C6H12O12·2H2O (P-1)
functional: r²SCAN+rVV10
electron mass (at 25° from [111]): 0.55 m_e
electron mass (at 9° from [11−1]): 0.58 m_e
electron mass (at 17° from [1−10]): 1.2 m_e

MnTiO4 (P2/c)
functional: HSE06
computed least direct gap: 3.09 eV

Zr6Rh2N (C2/m)
functional: r2SCAN
absorption of a small sphere in water (400 to 700 nm): 16 μm²/μm³
absorption of a small sphere in water (700 to 1350 nm): 4.7 μm²/μm³

InGaSn$_{2}$ (P4/mmm)
functional: r2SCAN
interband ε2 (3 eV): 7.9
interband ε2 (5 eV): 1.4

BaSr$_{2}$Au$_{8}$Sn$_{3}$ (C2/m)
functional: r2SCAN
mean Bader basin volume (Ba): 25.5 Å³
mean Bader basin volume (Sr): 18.5 Å³
mean Bader basin volume (Au): 25.7 Å³
mean Bader basin volume (Sn): 22.4 Å³

Ti$_{6}$Ni$_{7}$Ga$_{16}$ (Fm$\bar{3}$m)
functional: r2SCAN
mean Bader basin volume (Ti): 11.3 Å³
mean Bader basin volume (Ni): 13.5 Å³
mean Bader basin volume (Ga): 15.3 Å³

EuHfF$_{7}$ (P2$_{1}$)
functional: r2SCAN
electrons per atom (filled shells, Eu 5d): 0.9
band centre from the valence band top (filled shells, Eu 5d): -3.34 eV
electrons per atom (filled shells, Eu 4f): 6.1
band centre from the valence band top (filled shells, Eu 4f): -0.54 eV
electrons per atom (filled shells, Hf 5d): 1.4
band centre from the valence band top (filled shells, Hf 5d): -3.77 eV

La$_{2}$Au$_{4}$Al$_{3}$ (Cmce)
functional: r2SCAN
interband ε2 (0.5 eV): 101
interband ε2 (0.75 eV): 76
interband ε2 (1 eV): 48
interband ε2 (1.25 eV): 39
interband ε2 (1.5 eV): 31
interband ε2 (2 eV): 20